PBEsol run on IrPd2NiGe2 in No. 115, under uniaxial strain of +2.4% in the [100] direction, other dimensions fixed finished: average nearest-neighbor distance = 2.430 angstrom, shortest bond length from Ge to its first coordination sphere = 2.425 angstrom, first-shell Ge bond distance (max.) = 2.740 angstrom
PBEsol run on Li2AgAl in F-43m, on the lattice of Li2AgSn finished: average nearest-neighbor distance = 2.810 angstrom, average distance from the Al site to its 8 nearest neighbors = 2.810 angstrom
PBE+D3(BJ) run on Al2AsPO8 in No. 16, (100) plane strained biaxially by -2.4%, remaining dimensions unchanged finished: average nearest-neighbor distance = 1.679 angstrom, shortest bond length from P to its first coordination sphere = 1.571 angstrom, first-shell P bond distance (max.) = 1.571 angstrom
rev-vdW-DF2 run on MnPS3 in No. 12, strained +1.8% in shear between [010] and [100] finished: average nearest-neighbor distance = 2.147 angstrom, shortest bond length from Mn to its first coordination sphere = 2.559 angstrom, first-shell Mn bond distance (max.) = 2.584 angstrom